Cu10GaAl6 (P-31m); r²SCAN; average net Bader charge per Cu atom: -0.85 e; average net Bader charge per Ga atom: -0.66 e; average net Bader charge per Al atom: 1.53 e
tetragonal ScTe (No. 129); r2SCAN+rVV10; average net Bader charge per Sc atom: 1.47 e; average net Bader charge per Te atom: -1.47 e
rhombohedral Sn15Sr2Ba2 (No. 166); r²SCAN; average net Bader charge per Ba atom: 1.29 e; average net Bader charge per Sr atom: 1.28 e; average net Bader charge per Sn atom: -0.34 e
rhombohedral Na2CsSbBr6 (No. 146); r2SCAN+rVV10; average net Bader charge per Cs atom: 0.86 e; average net Bader charge per Na atom: 0.87 e; average net Bader charge per Sb atom: 1.44 e; average net Bader charge per Br atom: -0.67 e
SrIn2Se2S2 (Cccm); r2SCAN+rVV10; average net Bader charge per Sr atom: 1.57 e; average net Bader charge per In atom: 1.24 e; average net Bader charge per Se atom: -0.95 e; average net Bader charge per S atom: -1.07 e
La8Ag2Ga (C2/m); r²SCAN; average net Bader charge per La atom: 0.69 e; average net Bader charge per Ag atom: -1.81 e; average net Bader charge per Ga atom: -1.88 e
KTlSn2Cl6 (C2/c); r2SCAN+rVV10; average net Bader charge per K atom: 0.87 e; average net Bader charge per Tl atom: 0.76 e; average net Bader charge per Sn atom: 1.29 e; average net Bader charge per Cl atom: -0.70 e
monoclinic PaTl2NaSe4 (No. 10); r2SCAN+rVV10; average net Bader charge per Na atom: 0.85 e; average net Bader charge per Tl atom: 0.56 e; average net Bader charge per Pa atom: 2.13 e; average net Bader charge per Se atom: -1.03 e
cubic InCu4La (No. 216); r²SCAN; average net Bader charge per La atom: 1.36 e; average net Bader charge per Cu atom: -0.30 e; average net Bader charge per In atom: -0.14 e
Rb3CeP2S8 (P21); r2SCAN+rVV10; average net Bader charge per Rb atom: 0.84 e; average net Bader charge per Ce atom: 1.92 e; average net Bader charge per P atom: 1.63 e; average net Bader charge per S atom: -0.96 e
tetragonal InTiHf2N (No. 123); r²SCAN; average net Bader charge per Hf atom: 1.22 e; average net Bader charge per Ti atom: 1.04 e; average net Bader charge per In atom: -1.41 e; average net Bader charge per N atom: -2.08 e
orthorhombic Au2NaRbSe2 (No. 38); r2SCAN+rVV10; average net Bader charge per Rb atom: 0.80 e; average net Bader charge per Na atom: 0.87 e; average net Bader charge per Au atom: -0.17 e; average net Bader charge per Se atom: -0.66 e